DFT results

- KSc2GaO5 (P63/mmc, hexagonal): hybrid DFT (HSE06) ΔHf -2.82 eV per atom
- Hf7C5Cl4 (P3m1, trigonal): DFT (r2SCAN) ΔHf -1.43 eV per atom
- Cu(BF4)F (P4/n, tetragonal): r2SCAN+U+rVV10 ΔHf -2.55 eV per atom
- Pb3HfSn2O9 (P-3): r2SCAN+rVV10 shear modulus μ 28 GPa, Young's modulus of elasticity 70 GPa
- ZrBeBC (P-3m1, trigonal): DFT (r2SCAN) shear modulus μ 200 GPa, Young's modulus of elasticity 461 GPa
- Mo3O3N (P63/m, hexagonal): DFT (r2SCAN) cell volume per atom 12.1 Å³ per atom
- OsGaAl (Fdd2, orthorhombic), (110) slab: DFT (r2SCAN) surface energy γ 2.13 J m⁻²
- NaCaTi2W2Co4GeAs5 (Pm, monoclinic), (001) slab, spin polarization neglected: DFT (r2SCAN) (remark: may be polar) surface energy γ 0.98 J m⁻²
- SrLa4Ti4O15 (P-3c1, trigonal): DFT (r2SCAN) K0 170 GPa
- GaCl (Fm-3m, cubic): HSE06 with spin-orbit coupling where it matters, averaged at 300 K average hole effective mass (HSE06) 0.37 m_0
- NbWO4F2 (P4/mmm): optB86b-vdW magnetic moment per atom 0.00 Bohr magnetons per atom
- Pd5Zn2 (I4/mmm, tetragonal): DFT-LDA shear modulus μ 62 GPa, Young's modulus of elasticity 170 GPa